Task: estimate the r2SCAN+rVV10 result for BiAuSe2 (space group R-3m).
Answer: distance to the next valence band 0.71 eV

Q: What does r2SCAN+U+rVV10 shifted to the HSE06 gap give for TlMnCrCl6 (space group P312)?
A: The refractive index at long wavelengths is 1.89, the electronic permittivity is 3.56, the refractive index at 589 nm is 1.95, the birefringence at long wavelengths is 0.019, the birefringence at 589 nm is 0.026 and the Abbe number is 17.

Task: estimate the r2SCAN result for wurtzite LaN.
Answer: quadrupole coupling size (N) 0.284 MHz and highest NQR line (N) 0.213 MHz

Task: estimate the r2SCAN+rVV10 result for K₂Cu₂UTe₄ (space group C2/m, No. 12).
Answer: sizes of spin moments (with spin-orbit coupling, U) 2.07 μB

Q: What does r2SCAN+U give for K₂SrPuO₄ (space group P2/m, No. 10)?
A: The volume is 17.4 Å³ per atom.

Q: What does r2SCAN+U give for Ra₃Mn₂RuO₉ (space group R3m, No. 160)?
A: The electron density of states mass is 14 m_e, the effective density of conduction states at 300 K is 1.3e+21 per cm³, the distance to the next conduction band of its spin is 0.02 eV, the hole mass is 7.8 m_e, the hole density of states mass is 7.2 m_e and the effective density of valence states at 300 K is 4.8e+20 per cm³.

Task: estimate the r2SCAN result for Sr₂NiPt₃Si₄ (space group P4̄m2, No. 115).
Answer: volume 17.9 Å³ per atom

Q: What does r2SCAN give for Sr₂IrPt₃As₄ (space group P4̄m2, No. 115)?
A: The mean Bader basin volume (Sr) is 17.5 Å³, the mean Bader basin volume (Ir) is 22.2 Å³, the mean Bader basin volume (Pt) is 22.5 Å³ and the mean Bader basin volume (As) is 18.1 Å³.

Task: estimate the r2SCAN result for Li₃AgPu₂S₆ (space group C2/m, No. 12).
Answer: hole mass (at 12° from [10−1]) 0.85 m_e, hole mass (along b) 1.0 m_e and hole mass (at 13° from [101]) 3.5 m_e

Task: estimate the r2SCAN result for Pd5GaBi (space group P4/mmm).
Answer: theoretical band gap with spin-orbit coupling 0.00 eV

Q: What does r2SCAN give for Zr4NiCu (space group I422)?
A: The absorption of a small sphere in water (400 to 700 nm) is 16 μm²/μm³ and the absorption of a small sphere in water (700 to 1350 nm) is 3.6 μm²/μm³.

Task: estimate the r2SCAN result for Pd₁₂Ag₃Sb (space group P4/mmm, No. 123).
Answer: volume 15.6 Å³ per atom